Relaxed structures from a DFT study of one HF molecule in amorphous GeSe2

They can include metastable forms, forms that only their symmetry keeps from distorting, and reference structures, such as a clean host or a free molecule. Many lattices were held, and may come from another functional. Learned potentials proposed many of the starting structures, and made any amorphous part.

A cell of the film with one added HF (1 F, 34 Ge, 1 H and 68 Se atoms), relaxed in r2SCAN+rVV10:
104
Lattice="14.4029 -0.4137 -0.1666 -0.4284 14.7986 0.2895 -0.1702 0.2859 14.8278" pbc="T T T"
Se 12.729 0.088 -0.131
Ge 5.509 6.895 0.269
Se 5.324 4.511 0.52
Se 8.895 5.438 0.477
Se 9.105 12.695 0.857
Se 9.647 1.907 1.022
Se 0.629 12.622 1.004
Se 5.754 11.348 1.181
Ge 6.926 13.383 1.384
Se 12.716 5.06 1.479
Ge 3.399 8.199 2.003
Se 13.516 8.932 2.135
Se 5.673 7.75 2.506
Se 0.689 1.477 2.58
Se 1.856 6.52 2.627
Ge 5.072 4.342 2.882
Ge 12.532 6.92 2.938
Se 2.569 10.119 3.05
Se 11.611 -0.229 3.109
Se 7.433 -0.098 3.072
Se 4.556 2.005 3.184
Ge 4.459 11.539 3.154
Se 3.402 13.639 3.205
Se 7.168 4.743 3.937
Se 10.423 7.243 4.03
Ge 2.308 2.071 4.135
Ge 3.288 5.475 4.152
Ge 13.823 -0.095 4.285
Se -0.271 12.746 4.322
Se 13.833 6.466 4.89
Se 5.949 11.047 4.938
Ge 10.397 0.041 5.074
Ge 1.868 13.327 5.051
Se 11.384 3.478 5.245
Ge 6.687 13.272 5.245
Se 9.332 2.218 5.28
Ge 6.367 1.794 5.367
Se 1.881 4.045 5.359
Se 4.355 6.864 5.737
Ge 11.923 7.466 5.885
Se 2.29 0.593 5.974
Ge 6.13 5.252 6.031
Se 12.078 9.831 6.059
Se 8.866 12.853 6.063
Se 1.58 10.007 6.668
Se 5.284 14.461 6.724
Se 12.143 0.349 6.823
Se 2.772 12.003 6.828
Se 5.382 3.255 7.058
Se 7.916 6.393 7.101
Ge 11.769 4.152 7.518
Ge 13.918 10.192 7.552
Se 13.966 3.375 7.954
Se 11.497 6.482 7.99
Se 1.66 6.779 8.171
Se 5.058 9.027 8.179
Se -0.195 12.918 8.249
Ge 12.039 13.16 8.642
Se 10.45 11.459 8.724
Ge 10.801 0.989 8.799
Se 8.63 0.098 8.948
Ge 6.731 7.43 8.866
Se 10.271 3.263 9.127
Se 6.645 11.517 9.069
Ge 3.626 7.528 9.326
Se 13.379 9.166 9.629
Ge 8.623 12.628 9.781
F 2.423 11.501 9.863
Se 2.423 0.169 10.039
Se 5.252 5.913 9.956
Ge 0.542 7.829 10.01
Se 8.546 8.318 10.113
Se 12.363 -0.148 10.203
Se 2.471 4.013 10.198
H 2.488 10.654 10.293
Ge 0.125 4.317 10.383
Ge 7.301 10.184 10.949
Se 13.674 5.888 11.151
Se 2.519 8.56 11.158
Se 5.589 14.809 11.191
Ge 1.92 2.048 11.427
Se 14.103 2.256 11.875
Se 8.614 11.845 12.03
Ge 3.43 14.506 12.167
Se 9.554 0.497 12.361
Se 5.599 9.409 12.4
Se -0.37 13.519 12.387
Se 7.19 3.391 12.523
Ge 7.236 1.004 12.669
Se 11.012 4.276 12.928
Se 3.378 12.301 13.059
Se 3.188 1.457 13.34
Se 6.991 7.706 13.458
Se 11.358 8.001 13.486
Se 0.445 9.839 13.529
Ge 1.095 12.151 13.666
Ge 8.989 3.689 14.052
Se 11.364 11.301 14.36
Ge 12.957 13.046 14.35
Se 3.307 8.267 14.471
Ge 10.185 0.278 14.632
Ge 11.026 5.957 14.605
Se 6.129 0.636 14.724
Ge 12.834 9.464 14.661

A cell of the film with one added HF (1 F, 34 Ge, 1 H and 68 Se atoms), relaxed in r2SCAN+rVV10:
104
Lattice="14.4029 -0.4137 -0.1666 -0.4284 14.7986 0.2895 -0.1702 0.2859 14.8278" pbc="T T T"
Se 12.715 0.08 -0.138
H 8.503 8.489 0.173
Ge 5.495 6.873 0.271
Se 5.32 4.492 0.52
Se 8.891 5.439 0.475
Se 9.085 12.683 0.846
F 9.079 8.774 0.874
Se 9.64 1.904 1.015
Se 0.669 12.655 0.968
Se 5.676 11.386 1.129
Ge 6.908 13.382 1.366
Se 12.674 5.044 1.492
Ge 3.397 8.191 1.984
Se 13.545 8.884 2.131
Se 5.68 7.756 2.483
Se 0.695 1.437 2.608
Se 1.858 6.512 2.619
Ge 5.074 4.331 2.887
Ge 12.502 6.91 2.943
Se 2.569 10.104 3.047
Se 11.635 -0.259 3.115
Se 7.44 -0.106 3.059
Ge 4.454 11.53 3.147
Se 4.555 1.994 3.183
Se 3.405 13.632 3.249
Se 7.169 4.737 3.939
Se 10.402 7.289 4.03
Ge 3.288 5.472 4.15
Ge 2.314 2.057 4.151
Ge 13.835 -0.141 4.304
Se -0.226 12.706 4.361
Se 13.797 6.424 4.893
Se 5.978 11.03 4.899
Ge 10.424 0.021 5.08
Ge 1.896 13.322 5.109
Se 11.385 3.484 5.242
Ge 6.705 13.257 5.227
Se 9.355 2.197 5.287
Ge 6.37 1.783 5.362
Se 1.876 4.042 5.352
Se 4.359 6.858 5.733
Ge 11.906 7.468 5.885
Se 2.304 0.599 6.01
Ge 6.126 5.239 6.034
Se 12.101 9.835 6.024
Se 8.878 12.837 6.063
Se 1.598 9.994 6.728
Se 5.302 14.439 6.715
Se 12.172 0.352 6.825
Se 2.816 11.981 6.881
Se 5.374 3.239 7.052
Se 7.915 6.363 7.116
Ge 11.769 4.165 7.517
Ge 13.908 10.195 7.551
Se 13.971 3.409 7.975
Se 11.48 6.49 7.994
Se 1.671 6.791 8.202
Se 5.087 9.023 8.155
Se -0.16 12.918 8.267
Se 10.492 11.482 8.717
Ge 12.078 13.185 8.666
Ge 10.808 1.001 8.791
Se 8.642 0.096 8.943
Ge 6.735 7.423 8.872
Se 10.261 3.27 9.112
Se 6.689 11.507 9.062
Ge 3.623 7.589 9.355
Se 13.321 9.15 9.599
Ge 8.657 12.632 9.778
Se 2.397 0.263 10.028
Se 5.239 5.955 9.997
Ge 0.563 7.885 10.025
Se 8.566 8.303 10.11
Se 12.373 -0.11 10.214
Se 2.47 4.066 10.257
Ge 0.123 4.376 10.405
Se 5.997 0.047 10.886
Ge 7.344 10.181 10.946
Se 2.512 8.732 11.094
Se 13.701 5.946 11.186
Ge 1.885 2.102 11.466
Se 14.069 2.312 11.894
Se 8.663 11.84 12.023
Ge 3.402 14.554 12.143
Se 9.541 0.502 12.357
Se 5.641 9.435 12.419
Se -0.419 13.497 12.37
Se 7.189 3.404 12.515
Ge 7.225 1.017 12.661
Se 11.004 4.282 12.92
Se 3.328 12.294 12.886
Se 3.152 1.454 13.366
Se 11.431 7.966 13.43
Se 7.005 7.687 13.452
Se 0.438 9.839 13.529
Ge 1.08 12.151 13.627
Ge 8.987 3.692 14.048
Se 3.306 8.25 14.445
Se 11.36 11.297 14.443
Ge 12.951 13.036 14.357
Ge 10.169 0.267 14.628
Ge 11.022 5.966 14.594
Se 6.12 0.649 14.714
Ge 12.827 9.45 14.67

A cell of the film with one added HF (1 F, 34 Ge, 1 H and 68 Se atoms), relaxed in r2SCAN+rVV10:
104
Lattice="14.4029 -0.4137 -0.1666 -0.4284 14.7986 0.2895 -0.1702 0.2859 14.8278" pbc="T T T"
Ge 5.516 6.891 0.279
Se 5.354 4.504 0.537
Se 8.907 5.444 0.5
Se 9.087 12.708 0.829
Se 9.653 1.916 1.007
Se 0.703 12.685 0.96
Se 5.666 11.409 1.092
Ge 6.904 13.399 1.346
Se 12.728 5.053 1.475
Ge 3.395 8.197 1.993
Se 13.581 8.892 2.153
Se 5.667 7.756 2.511
Se 0.703 1.434 2.602
Se 1.855 6.528 2.655
Ge 5.08 4.332 2.895
Ge 12.541 6.904 2.944
Se 2.566 10.133 3.013
Se 11.642 -0.251 3.108
Se 7.441 -0.113 3.052
Ge 4.464 11.538 3.127
Se 4.56 1.993 3.184
Se 3.411 13.639 3.24
Se 7.166 4.73 3.978
Se 10.419 7.293 3.981
Ge 2.318 2.049 4.151
Ge 3.291 5.464 4.159
Ge 13.839 -0.141 4.298
Se -0.221 12.705 4.35
Se 6.006 10.999 4.845
Se 13.786 6.432 4.926
Ge 10.424 0.006 5.073
Ge 1.903 13.315 5.098
Se 11.361 3.482 5.234
Ge 6.723 13.223 5.205
Se 9.342 2.178 5.276
Se 1.867 4.034 5.348
Ge 6.361 1.741 5.365
Se 4.359 6.83 5.77
Ge 11.881 7.501 5.871
Se 2.313 0.588 6.007
Se 12.095 9.863 6.004
Se 8.898 12.803 6.028
Ge 6.09 5.183 6.064
F 8.508 9.206 6.295
H 8.26 8.296 6.415
Se 1.596 9.983 6.695
Se 5.306 14.388 6.7
Se 12.173 0.346 6.819
Se 2.83 11.96 6.856
Se 5.338 3.179 7.062
Se 7.902 6.213 7.234
Ge 11.73 4.177 7.506
Ge 13.913 10.195 7.524
Se 13.944 3.454 7.958
Se 11.41 6.505 7.966
Se 1.682 6.785 8.205
Se 5.133 8.969 8.163
Se -0.157 12.913 8.258
Se 10.488 11.465 8.674
Ge 12.074 13.168 8.652
Ge 10.804 0.987 8.781
Se 8.643 0.068 8.925
Ge 6.734 7.373 8.967
Se 10.249 3.257 9.114
Se 6.694 11.483 9.076
Ge 3.627 7.578 9.368
Se 13.309 9.137 9.559
Ge 8.667 12.606 9.769
Se 2.399 0.273 10.008
Ge 0.568 7.897 10.014
Se 5.21 5.936 10.08
Se 12.363 -0.132 10.205
Se 2.442 4.07 10.227
Se 8.578 8.274 10.155
Ge 0.098 4.391 10.395
Se 6.004 0.067 10.878
Ge 7.349 10.167 10.964
Se 2.513 8.76 11.079
Se 13.7 5.969 11.185
Ge 1.869 2.107 11.444
Se 14.05 2.315 11.872
Se 8.698 11.819 12.016
Ge 3.404 14.572 12.125
Se 9.546 0.514 12.341
Se 5.633 9.417 12.412
Se -0.407 13.506 12.364
Se 7.199 3.427 12.512
Ge 7.233 1.038 12.653
Se 11.01 4.314 12.916
Se 3.338 12.307 12.859
Se 3.139 1.47 13.346
Se 7.013 7.714 13.488
Se 11.338 8.046 13.538
Se 0.453 9.848 13.532
Ge 1.097 12.163 13.619
Ge 8.997 3.712 14.047
Ge 12.985 13.072 14.359
Se 3.31 8.239 14.459
Se 11.399 11.326 14.465
Ge 10.181 0.287 14.611
Ge 11.033 5.975 14.615
Se 12.558 0.395 14.684
Se 6.127 0.679 14.707
Ge 12.861 9.473 14.695

A cell of the film with one added HF (1 F, 34 Ge, 1 H and 68 Se atoms), relaxed in r2SCAN+rVV10:
104
Lattice="14.4029 -0.4137 -0.1666 -0.4284 14.7986 0.2895 -0.1702 0.2859 14.8278" pbc="T T T"
Se 12.751 0.097 -0.111
Ge 5.532 6.857 0.279
Se 5.355 4.473 0.549
Se 8.92 5.446 0.521
Se 9.125 12.698 0.862
Se 9.673 1.912 1.044
Se 0.668 12.631 1.013
Se 5.758 11.36 1.167
Ge 6.947 13.384 1.393
Se 12.749 5.06 1.494
Ge 3.431 8.17 2.007
Se 13.536 8.929 2.17
Se 5.703 7.722 2.51
Se 0.726 1.438 2.619
Se 1.882 6.509 2.667
Ge 5.098 4.311 2.913
Ge 12.557 6.911 2.963
Se 2.609 10.098 3.05
Se 11.644 -0.222 3.131
Se 7.463 -0.116 3.093
Se 4.591 1.971 3.222
Ge 4.496 11.519 3.162
Se 3.429 13.613 3.237
Se 7.19 4.71 3.975
Se 10.432 7.208 4.034
Ge 2.345 2.029 4.175
Ge 3.311 5.444 4.182
Ge 13.849 -0.122 4.318
Se -0.256 12.719 4.336
Se 13.84 6.463 4.931
Se 6.004 11.017 4.93
Ge 10.441 0.036 5.102
Ge 1.884 13.287 5.07
Se 9.37 2.209 5.316
Se 11.425 3.46 5.284
Ge 6.739 13.243 5.259
Ge 6.397 1.749 5.411
Se 1.898 4.011 5.381
Se 4.384 6.822 5.771
Ge 11.91 7.453 5.904
Se 2.327 0.543 6.01
Ge 6.146 5.202 6.072
Se 12.021 9.821 6.059
Se 8.92 12.836 6.085
Se 1.509 9.95 6.605
Se 5.317 14.404 6.743
Se 12.199 0.359 6.84
Se 2.769 11.899 6.817
Se 5.391 3.205 7.093
Se 7.95 6.308 7.154
Ge 13.88 10.18 7.529
Ge 11.784 4.154 7.559
Se 13.992 3.419 8.021
Se 11.483 6.48 8.014
Se 1.712 6.768 8.235
Se 5.135 8.973 8.167
Se -0.138 12.897 8.246
Ge 12.118 13.191 8.68
Ge 10.836 0.994 8.81
Se 10.531 11.484 8.777
Ge 6.778 7.377 8.909
Se 8.665 0.088 8.966
Se 6.801 11.41 9.007
Se 10.271 3.257 9.146
Ge 3.659 7.566 9.39
H 4.876 12.403 9.541
Se 13.346 9.142 9.595
F 3.999 12.766 9.658
Ge 8.695 12.635 9.813
Se 2.429 0.268 10.043
Se 5.269 5.929 10.043
Ge 0.598 7.888 10.038
Se 8.615 8.267 10.142
Se 12.415 -0.104 10.23
Se 2.49 4.069 10.293
Ge 0.146 4.381 10.455
Ge 7.376 10.129 10.976
Se 2.546 8.748 11.1
Se 13.73 5.965 11.217
Se 5.626 14.819 11.225
Ge 1.918 2.09 11.492
Se 14.103 2.313 11.939
Se 8.623 11.842 12.055
Ge 3.435 14.523 12.143
Se 9.566 0.509 12.382
Se 5.642 9.381 12.403
Se -0.36 13.522 12.405
Se 7.213 3.415 12.553
Ge 7.25 1.028 12.7
Se 11.026 4.297 12.948
Se 3.365 12.291 12.979
Se 3.207 1.439 13.371
Se 7.029 7.676 13.484
Se 11.361 8.022 13.528
Se 0.462 9.835 13.55
Ge 1.112 12.15 13.671
Ge 9.011 3.704 14.082
Se 11.392 11.309 14.402
Ge 12.984 13.055 14.376
Se 3.331 8.224 14.471
Ge 10.207 0.284 14.648
Ge 11.048 5.969 14.633
Ge 12.86 9.468 14.694
Se 6.15 0.653 14.757

A cell of the film with one added HF (1 F, 34 Ge, 1 H and 68 Se atoms), relaxed in r2SCAN+rVV10:
104
Lattice="14.4029 -0.4137 -0.1666 -0.4284 14.7986 0.2895 -0.1702 0.2859 14.8278" pbc="T T T"
Ge 5.589 6.852 0.344
Se 5.373 4.473 0.581
Se 8.922 5.404 0.604
Se 8.957 12.716 0.651
Se 0.756 12.896 0.801
Se 9.584 1.883 0.921
Se 5.56 11.428 0.958
Ge 6.794 13.424 1.199
Se 12.726 4.936 1.462
Ge 3.42 8.171 1.984
Se 13.676 8.71 2.235
Se 0.679 1.415 2.568
Se 5.679 7.741 2.567
Se 1.88 6.504 2.653
Se 7.382 -0.101 2.919
Ge 5.086 4.307 2.933
Se 2.541 10.117 2.947
Ge 12.559 6.752 2.971
Ge 4.425 11.533 3.025
Se 4.543 1.97 3.181
Se 3.38 13.634 3.182
Se 11.209 14.521 3.277
Se 7.166 4.712 4.009
Se 10.438 7.193 3.988
Ge 2.295 2.027 4.125
Ge 13.81 -0.214 4.216
Ge 3.296 5.444 4.181
Se -0.229 12.644 4.271
Se 5.994 11.011 4.731
Ge 10.429 0.005 4.954
Se 13.769 6.233 4.963
Ge 1.882 13.283 5.038
Ge 6.691 13.243 5.081
Se 9.341 2.164 5.198
Se 11.356 3.482 5.197
Ge 6.356 1.737 5.34
Se 1.85 4.003 5.335
Se 4.342 6.797 5.813
Ge 11.911 7.409 5.873
Se 12.202 9.768 5.901
Se 8.867 12.821 5.898
Se 2.262 0.547 5.964
Ge 6.098 5.167 6.102
Se 5.297 14.364 6.627
Se 12.193 0.353 6.686
Se 1.665 9.941 6.696
Se 2.857 11.95 6.788
Se 5.339 3.143 7.064
Se 7.894 6.252 7.202
Ge 11.698 4.155 7.483
Ge 13.964 10.161 7.481
Se 13.927 3.498 7.948
Se 11.392 6.478 7.976
Se -0.122 12.895 8.147
Se 1.702 6.809 8.249
Se 5.155 9.005 8.219
Se 10.539 11.43 8.418
Ge 12.102 13.164 8.488
Ge 10.78 0.944 8.658
Se 10.195 3.198 9.046
Ge 6.745 7.363 8.95
Se 8.249 14.71 9.18
Ge 3.648 7.613 9.409
Se 6.743 11.544 9.45
Se 13.321 9.158 9.53
Ge 8.89 12.508 9.8
Se 2.139 0.306 9.994
Ge 0.584 7.932 10.045
Se 5.214 5.957 10.107
Se 8.654 8.191 10.101
Se 2.354 4.1 10.334
Ge 0.012 4.449 10.396
Se 11.927 14.625 10.363
Se 5.673 0.594 10.701
Se 2.525 8.81 11.107
Ge 7.619 10.066 11.127
Se 13.67 6.037 11.209
Ge 1.658 2.124 11.462
H 6.298 12.693 11.566
Se 13.831 2.363 11.815
Se 9.341 11.525 11.928
Se 13.708 12.787 12.094
Ge 3.229 14.657 12.053
Se 9.375 0.552 12.198
Ge 7.081 1.151 12.542
Se 7.123 3.548 12.514
F 6.245 12.797 12.51
Se 5.882 9.447 12.587
Se 3.248 12.358 12.7
Se 10.93 4.374 12.875
Se 2.858 1.412 13.373
Ge 1.029 12.175 13.526
Se 7.171 7.665 13.649
Se 11.326 8.065 13.652
Se 0.493 9.827 13.66
Ge 8.937 3.744 14.029
Ge 12.916 13.044 14.331
Ge 10.059 0.287 14.448
Se 12.445 0.385 14.505
Se 3.414 8.212 14.453
Se 5.984 0.697 14.583
Ge 11.025 5.951 14.644
Ge 12.896 9.434 14.82
Se 11.435 11.304 14.91

A cell of the film with one added HF (1 F, 34 Ge, 1 H and 68 Se atoms), relaxed in r2SCAN+rVV10:
104
Lattice="14.4688 0.1733 -0.3084 0.1747 14.6776 0.3222 -0.3135 0.3205 15.156" pbc="T T T"
Ge 10.199 3.692 0.063
Ge 1.515 3.242 0.334
Se 0.746 5.507 0.478
Se 4.138 7.562 0.538
Se 11.581 9.089 0.569
Ge 2.457 9.218 0.597
Se 6.38 12.508 0.565
Se 12.22 4.721 0.839
Ge 14.375 0.913 0.865
Ge 4.85 14.383 0.979
Ge 6.85 2.946 1.252
Se 8.214 9.944 1.549
Se 0.268 13.023 1.605
Se 10.312 13.104 1.555
Se 12.259 1.486 1.843
Se 9.122 2.869 2
Se 6.064 5.113 1.959
Se 5.682 1.178 2.275
Se 1.576 1.972 2.348
Ge 10.177 8.737 2.465
Se 1.388 9.508 2.694
Ge 5.645 11.969 2.737
Se 9.411 6.549 2.804
Se 3.729 13.31 2.873
Ge 11.565 5.553 2.953
Se 5.273 9.619 3.025
Ge 9.12 11.706 3.046
Se 13.299 7.145 3.21
Ge 11.603 14.228 3.214
Ge 3.216 9.639 4.185
Ge 6.142 4.648 4.294
Se 10.443 10.166 4.332
Se 7.353 12.57 4.332
Se 9.905 0.294 4.554
Se 13.127 13.042 4.585
Se 11.521 3.975 4.737
Se 7.315 2.645 4.816
Se 3.966 4.05 5.109
Se 2.612 11.567 5.427
Se 7.067 6.462 5.649
Ge 13.29 7.592 5.556
Se 3.443 7.753 5.576
Se 14.31 9.731 5.555
Ge 5.287 2.313 6.032
Se 4.648 14.784 6.187
Ge 11.65 13.87 6.285
Ge 10.6 5.333 6.475
Se 11.099 7.631 6.454
Ge 1.567 8.293 6.935
Se 10.511 11.927 7.133
Se 8.303 5.231 7.168
Se 0.356 6.273 7.299
Se 12.534 0.66 7.415
Ge 3.161 11.362 7.726
Se 5.534 11.613 7.841
Ge 10.433 1.861 8.021
Se 2.115 2.293 7.985
Se 6 2.748 8.239
Se 11.771 4.138 8.248
Ge 3.428 14.878 8.238
Se 1.743 13.204 8.272
Se 2.306 9.452 8.879
Se 3.789 5.814 8.975
Se 12.858 9.315 9.021
Ge 3.903 3.436 9.081
Ge 9.806 12.351 9.358
Ge 6.005 12.823 9.843
Se 8.117 13.987 9.787
Se 8.901 10.233 9.88
Se 9.834 6.984 10.208
Se 4.508 14.576 10.336
Se 10.952 1.32 10.383
Ge 11.123 5.024 10.502
Se 11.742 12.959 10.604
Ge 11.947 7.939 10.727
Ge 12.886 10.911 10.767
Se 7.769 3.599 10.908
Se 13.148 5.972 11.293
Se 3.747 3.166 11.431
Ge 3.785 5.536 11.352
Se 0.613 11.533 11.513
Ge 10.002 3.084 11.556
Se 5.701 11.455 11.761
Ge 7.946 10.833 11.979
Se 2.081 6.905 12.243
Se 11.895 9.555 12.459
Se 5.623 6.416 12.618
Ge 7.186 4.668 12.944
F 6.161 14.637 12.914
Se 7.988 8.882 13.325
H 5.302 14.863 13.301
Se 9.248 12.269 13.417
Se 10.484 2.272 13.725
Ge 0.563 11.318 13.858
Se 3.241 0.644 13.979
Se 8.962 5.821 14.021
Se 6.508 2.746 14.108
Se -0.253 2.156 14.23
Se 13.34 12.97 14.445
Ge 2.492 6.27 14.533
Se 0.185 9.029 14.499
Se 3.345 4.047 14.595
Ge 9.325 10.287 14.669
Se 2.739 11.607 14.719

A cell of the film with one added HF (1 F, 34 Ge, 1 H and 68 Se atoms), relaxed in r2SCAN+rVV10:
104
Lattice="14.4688 0.1733 -0.3084 0.1747 14.6776 0.3222 -0.3135 0.3205 15.156" pbc="T T T"
Ge 10.179 3.693 0.052
Ge 1.483 3.245 0.34
Se 0.727 5.516 0.473
Se 4.129 7.551 0.563
Se 11.583 9.058 0.597
Ge 2.455 9.213 0.616
Se 6.352 12.487 0.567
Se 12.203 4.716 0.819
Ge 14.375 0.918 0.875
Ge 4.807 14.384 0.95
Ge 6.83 2.909 1.217
Se 8.207 9.944 1.56
Se 0.305 13.032 1.635
Se 10.316 13.083 1.576
Se 12.23 1.466 1.804
Se 6.076 5.085 1.94
Se 9.103 2.81 1.96
Se 5.661 1.159 2.254
Se 1.534 2.009 2.376
Ge 10.161 8.726 2.482
Se 1.387 9.509 2.715
Ge 5.636 11.972 2.749
Se 9.402 6.537 2.823
Ge 11.56 5.547 2.937
Se 3.725 13.308 2.89
Se 5.272 9.622 3.059
Ge 9.118 11.695 3.069
Se 13.305 7.124 3.203
Ge 11.609 14.222 3.219
Ge 3.211 9.644 4.213
Ge 6.144 4.608 4.274
Se 7.349 12.576 4.339
Se 10.433 10.148 4.354
Se 9.922 0.27 4.581
Se 13.165 13.054 4.571
Se 11.501 3.953 4.705
Se 7.323 2.614 4.816
Se 3.969 4.011 5.088
Ge 13.286 7.576 5.548
Se 2.603 11.574 5.452
Se 7.053 6.428 5.636
Se 3.44 7.765 5.616
Se 14.293 9.72 5.553
Ge 5.298 2.294 6.039
Se 4.675 14.753 6.222
Ge 11.695 13.855 6.286
Se 11.095 7.609 6.444
Ge 10.595 5.311 6.452
Ge 1.544 8.291 6.952
Se 10.615 11.881 7.135
Se 8.3 5.216 7.159
Se 0.344 6.263 7.303
Se 12.569 0.662 7.417
Ge 3.134 11.351 7.753
Ge 3.264 0.209 7.936
Ge 10.467 1.895 7.924
Se 5.513 11.536 7.88
Se 2.113 2.291 7.975
Se 5.987 2.756 8.249
Se 11.824 4.14 8.202
Se 1.753 13.214 8.317
Se 2.247 9.457 8.905
Se 3.774 5.83 8.97
Se 12.849 9.331 9.027
Ge 3.884 3.451 9.08
Ge 9.819 12.348 9.317
Se 8.12 14.01 9.603
Ge 6.025 12.837 9.806
Se 8.895 10.246 9.882
Se 9.874 6.955 10.216
Se 10.772 1.284 10.341
Se 4.523 14.564 10.361
Ge 11.209 5.014 10.463
H 12.744 2.196 10.586
F 13.408 2.89 10.637
Se 11.724 12.961 10.607
Ge 11.974 7.932 10.735
Ge 12.876 10.912 10.783
Se 7.773 3.712 10.877
Se 13.215 5.98 11.245
Ge 3.755 5.553 11.35
Se 3.707 3.183 11.429
Ge 9.985 3.14 11.525
Se 0.59 11.554 11.543
Se 5.802 11.651 11.85
Ge 8.01 10.875 11.998
Se 2.074 6.939 12.256
Se 11.891 9.548 12.468
Se 5.589 6.433 12.625
Ge 7.157 4.693 12.946
Se 7.992 8.913 13.328
Se 9.365 12.258 13.441
Se 10.454 2.291 13.68
Se 14.188 2.327 13.934
Ge 0.55 11.317 13.889
Se 3.185 0.673 13.997
Se 6.452 2.747 14.059
Se 8.918 5.837 14.053
Ge 2.483 6.264 14.54
Se 0.181 9.025 14.518
Se 13.329 12.953 14.509
Se 3.311 4.028 14.588
Ge 9.342 10.28 14.701
Se 2.732 11.604 14.735

A cell of the film with one added HF (1 F, 34 Ge, 1 H and 68 Se atoms), relaxed in r2SCAN+rVV10:
104
Lattice="14.4688 0.1733 -0.3084 0.1747 14.6776 0.3222 -0.3135 0.3205 15.156" pbc="T T T"
Ge 10.196 3.668 0.062
Ge 1.48 3.317 0.296
Se 0.688 5.584 0.346
Se 4.128 7.587 0.5
Se 11.586 9.042 0.6
Ge 2.464 9.258 0.592
Se 6.364 12.494 0.555
Se 12.224 4.677 0.845
Ge 14.428 0.976 0.924
Ge 4.813 14.392 0.953
Ge 6.83 2.92 1.231
Se 8.208 9.939 1.552
Se 10.332 13.073 1.567
Se 0.333 13.082 1.661
Se 12.303 1.491 1.948
Se 6.066 5.096 1.945
Se 9.107 2.818 1.974
Se 5.674 1.158 2.263
Se 1.562 2.148 2.352
Ge 10.151 8.705 2.478
Se 1.397 9.516 2.698
Ge 5.64 11.971 2.731
Se 9.408 6.509 2.816
Se 3.74 13.313 2.897
Ge 11.571 5.529 2.952
Se 5.275 9.618 3.034
Ge 9.12 11.685 3.062
Se 13.319 7.105 3.207
Ge 11.594 14.217 3.223
Ge 3.219 9.644 4.197
Ge 6.148 4.625 4.28
Se 7.351 12.568 4.326
Se 10.414 10.121 4.352
F 1.038 14.566 4.485
Se 9.885 0.266 4.565
Se 13.025 12.898 4.614
Se 11.511 3.952 4.737
Se 7.336 2.633 4.813
H 0.275 14.079 4.797
Se 3.98 4.017 5.103
Se 2.625 11.576 5.439
Se 7.06 6.45 5.633
Ge 13.309 7.561 5.55
Se 3.46 7.758 5.594
Se 14.323 9.701 5.553
Ge 5.311 2.29 6.031
Se 4.685 14.753 6.205
Ge 11.593 13.825 6.316
Ge 10.594 5.32 6.469
Se 11.12 7.614 6.455
Ge 1.577 8.272 6.949
Se 10.479 11.875 7.148
Se 8.296 5.237 7.165
Se 0.37 6.248 7.303
Se 12.524 0.615 7.407
Ge 3.142 11.353 7.742
Se 2.127 2.3 7.943
Se 5.521 11.553 7.902
Ge 10.432 1.848 8.022
Se 6.005 2.732 8.243
Se 11.768 4.123 8.241
Ge 3.436 14.885 8.232
Se 1.748 13.214 8.288
Se 3.823 5.825 8.924
Se 2.277 9.448 8.897
Se 12.867 9.312 9.028
Ge 3.904 3.446 9.056
Ge 9.778 12.342 9.361
Se 8.11 14.019 9.687
Ge 6.004 12.849 9.838
Se 8.852 10.237 9.906
Se 9.849 6.97 10.215
Se 10.971 1.311 10.38
Se 4.486 14.571 10.359
Ge 11.142 5.013 10.502
Se 11.712 12.946 10.601
Ge 11.964 7.925 10.728
Ge 12.876 10.906 10.779
Se 7.793 3.599 10.892
Ge 3.794 5.572 11.305
Se 13.173 5.958 11.275
Se 3.707 3.203 11.408
Se 0.576 11.596 11.533
Ge 10.019 3.073 11.553
Se 5.768 11.654 11.878
Ge 7.97 10.86 12.023
Se 2.112 6.984 12.166
Se 11.893 9.535 12.463
Se 5.644 6.421 12.579
Ge 7.181 4.653 12.931
Se 7.979 8.89 13.341
Se 9.355 12.238 13.442
Se 10.455 2.242 13.722
Ge 0.558 11.379 13.884
Se 3.187 0.689 14.007
Se 14.177 2.353 13.951
Se 8.953 5.801 14.026
Se 6.437 2.742 14.078
Se 3.309 4.104 14.546
Ge 2.468 6.329 14.462
Se 0.185 9.084 14.498
Se 13.362 13.025 14.529
Ge 9.346 10.258 14.697
Se 2.743 11.656 14.728
